DFT results

Q: What does r2SCAN give for MoSi2-type Cr2Al (-1% uniaxial strain along [100])?
A: The DOS within ~0.2 eV of E_F is 0.778 states/eV per atom, the mean carrier speed at the Fermi energy is 3.033 10⁵ m/s, the E_strain is 1.244 meV per atom and the uniaxial stress (tension positive) is -3.266 GPa.

Task: estimate the PBEsol result for CdHg3Zn4S8 [P3m1].
Answer: effective mass of electrons 0.07 m₀

Task: estimate the r2SCAN result for ThZrTiO6 [Cm] (+0.8% uniaxial strain along [100]) (remark: doubtful).
Answer: effective mass of electrons 3.86 m₀

Task: estimate the WC result for LiSr2AuO4 [P4/mmm].
Answer: effective mass of electrons 1.02 m₀

Task: estimate the r2SCAN result for Bi2InSe4Cl [C2/m] (remark: doubtful: it relaxed to a cell whose proportions differ from the given one's by over 8%).
Answer: compression modulus 27 GPa

Task: estimate the MACE-MPA-0 (machine-learned potential) result for La4GePTe2 [Imma] (Imma order with 62% unlike pairs).
Answer: transverse elastic wave velocity in the polycrystal 2.364 km s⁻¹ and Θ_D (elastic) 247.2 K

Task: estimate the WC result for CsSnI2Br perovskite [P4/mmm] (remark: doubtful: it includes the strain energy of another functional's geometry).
Answer: relative total energy (Pmmm phase taken as zero) -25.79 meV per atom

Task: estimate the r2SCAN result for Ag2CuAl2 [I4/mmm] (on the lattice of Ag2CuIn2).
Answer: DOS within ~0.2 eV of E_F 0.339 states/eV per atom

Q: What does HSEsol give for Sr2Ir4InGe3 [P-4m2]?
A: The cell volume per atom is 18.9 A^3/atom.

Task: estimate the HSE06+BSE result for Bi2InO4F [C2/m].
Answer: median energy of optical excitations 6.039 eV

Task: estimate the PBEsol result for NaLi2AcP2 [P-3m1] (-0.8% uniaxial strain along [0001]).
Answer: photon energy at which the absorption coefficient reaches 10 μm⁻¹ 1.435 eV, reflectance (589 nm) 37.78 %, index of refraction at 589 nm 3.742, extinction coefficient at 589 nm 1.253, index of refraction at 193 nm 1.121 and extinction coefficient at 193 nm 2.326

Task: estimate the AM05 result for Sc3ZrNi2 [P4/mmm].
Answer: DOS within ~0.2 eV of E_F 1.104 states/eV per atom

Q: What does HSE06 give for Al5N3P2 [I4/mmm] (on the lattice of Al5N3As2)?
A: The calculated E_gap is 0.00 eV.

Task: estimate the r2SCAN result for W2PtAl3 [R-3m] (on the lattice of Ta2PtAl3).
Answer: DOS within ~0.2 eV of E_F 0.432 states/eV per atom

Task: estimate the PBEsol result for ScAsTe [P4/nmm].
Answer: enthalpy of formation -1.04 eV per atom

Task: estimate the r2SCAN result for NiAs-type titanium monotelluride (at 4.5 GPa).
Answer: DOS within ~0.2 eV of E_F 0.639 states/eV per atom and mean carrier speed at the Fermi energy 2.170 10⁵ m/s

Task: estimate the HSE06 result for AgAuSiSSe2 [P21] (remark: doubtful: the cells may differ in a second way, such as a distortion that only some of them made, so their differences needn't come from the stated change).
Answer: cell volume per atom 28.4 A^3/atom

Q: What does LDA give for V5Ge [P-62m]?
A: The calculated E_gap is 0.00 eV.

Q: What does SevenNet-0+D3(BJ) (machine-learned potential) give for Ba2ScBiHf2O9 [Cmmm] (remark: without LO-TO splitting)?
A: The ω_max(Γ) is 751 1/cm.

Task: estimate the r2SCAN result for Mg4CuZnGa2 [R-3m].
Answer: enthalpy of formation -0.09 eV per atom

Q: What does SevenNet-l3i5 (machine-learned potential) give for BaPbRuGe2 [I4mm] (remark: without LO-TO splitting)?
A: The ω_max(Γ) is 221 1/cm.

Q: What does SevenNet-l3i5+D3(BJ) (machine-learned potential) give for HfSn4Se10 [P-3m1]?
A: The cell volume per atom is 25.9 A^3/atom.

Task: estimate the PBEsol result for RuAu6Al [P4/mmm].
Answer: largest on-site spin moment 0.367 μB

Q: What does r2SCAN give for Ca4PbBi2O2 [Pmm2]?
A: The direction-averaged hole mass m_h (harmonic mean) is 0.507 m₀.